Within r²SCAN+rVV10, Bi4Pd (P4/nbm, No. 125) is found to have an unscreened Drude plasma frequency ħω_p of 5.35 eV, a lowest bare plasma energy over all polarisations of 5.23 eV, a lowest plasmon frequency of 14.68 eV, a negative of the ratio of the real to the imaginary part of the permittivity at 633 nm of 0.17, a total solar absorptance of an opaque surface of 32 % and a luminous transmittance T_lum for a 10 nm thin film of 14 %.
Within r²SCAN, Cu2Gd2Tl (Cmmm, No. 65) is found to have a ΔHf of -0.32 eV per atom.